DFT results

With harmonic transition-state theory on rev-vdW-DF2, we obtain for TiCl4(ads) + AlCl3(ads) → AlCl4(ads) + TiCl3(ads) on Al-terminated γ-TiAl(110) (remark: this method missed its lab check on barriers; close to its periodic image, so may depend on the cell's size) a lg(kf/s⁻¹) at 200 °C, site-normalised, unit coverages of 2.7, a lg(kf/s⁻¹) at 300 °C, site-normalised, unit coverages of 4.4, a lg(kf/s⁻¹) at 400 °C, site-normalised, unit coverages of 5.6 and a lg(k_rev/s⁻¹) at 300 °C, site-normalised, unit coverages of 10.2.
Calculations on a C atom (bonded to 2 H and 2 C) of intact adsorbed EtCOOH on bare RuAl(110) (coverage 1.00 per nm²) with r2SCAN on r2SCAN+rVV10 geometries yield an atoms-in-molecules (AIM) charge on C in the ground state of 0.04 e, a C Bader charge (core-hole state, incl. hole charge) of -1.06 e and a core-hole-induced increase in the adsorbate's Bader electron count (overestimates CT) of 0.52.
Calculations on the aqueous oxidation of the Si-H bond of SiH(GeH3)2-H (a cluster model of SiGe) by peracetic acid (3 further explicit waters, etchant at 1 mol/L, one-step oxidation) with LC-ωPBE-D3(BJ)/SMD//B3LYP-D4 (remark: this method missed its lab check; B3LYP-D4 and ωB97M-V disagree, so the saddle may be misplaced) yield a ΔG‡ at 25 °C (maximum rise in G from the reactants or any prior minimum) of 163.9 kJ/mol and a log10 of the Eyring rate constant per bond (s⁻¹) at 25 °C and 1 M etchant of -15.9.
Calculations on gaseous BaO (name: barium monoxide) with ωB97M-V//ωB97X-D3(BJ) (remark: not checked against measurements) yield a vertical ionisation energy (VIE) of 6.75 eV, an adiabatic ionization potential of 6.53 eV, an EA_vert of 0.28 eV, an adiabatic electron affinity EA_ad of 0.32 eV and an anion vertical electron detachment energy (VEDE) of 0.33 eV.
With r2SCAN ΔSCF on r2SCAN+rVV10 geometries, we obtain for an O atom (bonded to N, and to Cu of the surface; one of 2 alike) of intact adsorbed NO2 on bare Cu(111) surface (coverage 1.14 per nm²) (remark: not checked against measurements) an O 1s BE shift from O with 2 bonded H neighbors in H2O vapor (WF of the adsorbate-free surface added) of -3.48 eV, an initial-state O 1s binding energy shift (vs. O bound to 2 H in gaseous H2O, work function of the adsorbate-free surface added) of 1.79 eV and a final-state (FS) term of the O 1s CLS (ref. O bound to 2 H in H2O gas, adsorbate-free surface WF added) of -5.27 eV.
With r2SCAN+rVV10//rev-vdW-DF2, we obtain for ring opening of adsorbed cyclo[CCHCHCHCH] to CHCHCHCHC* on Ir(111) (remark: the same calculation in rev-vdW-DF2 missed its lab check) an activation energy from the adsorbed reactant of 0.86 eV.
Calculations on an O atom (bonded to 2 In and 1 Ga; 3.11 Å from the defect) at interstitial H (charge -1; as a hydroxyl; nearest metals Ga at 2.5 Å, In at 2.7 Å, Ga at 2.8 Å, In at 3.1 Å and Ga at 3.3 Å) in amorphous In-Ga-O with In:Ga = 1:1 with LAK on r2SCAN geometries (remark: such values missed their lab check; a learned potential made the glass; it may ionize in a larger cell; metals trap two of the electrons, and in HSE06 such forms are almost never as stable as charge +1; includes a lasting rearrangement of the glass) yield a C_Q(¹⁷O) of 4.77 MHz.
Calculations on the aqueous cleavage of the Ga-O bond of GaF2(H2O)-OGa(OH)2(H2O) (a cluster model of Ga2O3) by H3PO4 (3 further explicit waters, etchant at 1 mol/L, a path on which the metal first binds the new group) with r2SCAN-D4/SMD//B3LYP-D4 (remark: this method missed its lab check; the change with temperature is unreliable; the metal has fewer neighbors than in many solids, so may react far more easily than its film; the metal may hold too few waters; ωB97M-V's barriers on metals are below measured ones; forms with a further bridge, which can be much lower, were left out) yield a log10 of the Eyring rate constant per bond (s⁻¹) at 80 °C and 1 M etchant of 6.8 and a log10 of the Eyring rate constant per bond (s⁻¹) at 160 °C and 1 M etchant of 7.8.
Calculations on a surface O atom (bonded to Hf, and to S of the adsorbate; accepting an H bond from O; 0.2 Å above the adsorbate-free surface's top heavy atom) beside reacted SOCl2 (split into ClOS (on Hf and O) and Cl (on Hf)) on hydroxylated monoclinic HfO2(-111), with 2.3 terminal OH and 2.3 bridging OH per nm² (coverage 0.76 per nm²) with r2SCAN ΔSCF on r2SCAN+rVV10 geometries (remark: its lab check passed, but had no case like this; other products may be lower) yield an O 1s BE (vs. E_vac of the adsorbate-free surface, one-point calibration to experiment) of 537.92 eV, an oxygen 1s core-electron binding energy shift (ΔCEBE) from the same level in the substrate of 2.72 eV, an O 1s initial-state shift vs. the substrate line of 2.07 eV and a final-state (screening) contribution to the O 1s binding energy shift from the substrate line of 0.65 eV.
With rev-vdW-DF2, we obtain for the reaction Ta(cyclo[CCHCHCHCH])* → Ta* + cyclo[CCHCHCHCH]* on Al-terminated Al3Ta(110) (remark: this method missed its lab check; only an estimate, as no saddle converged) an activation energy from the adsorbed reactant of 2.57 eV.
Calculations on gaseous Si(OMe)2(OEt) (name: ethoxodimethoxosilicon) with ωB97X-D3(BJ) yield a zero-point vibrational energy of 4.278 eV.
With rev-vdW-DF2, we obtain for one B atom filling a monovacancy 1.4 Å beneath the Mo(100) surface (remark: a whole plane shifted sideways, so it may depend on the slab's size) a vertical position of B above the clean surface's outermost atoms of -2.09 Å, an off-site relaxation distance of boron of 0.71 Å, a B–Mo NN distance of 2.23 Å, a B Bader charge of -0.77 e and a maximal displacement magnitude among host atoms of 1.11 Å.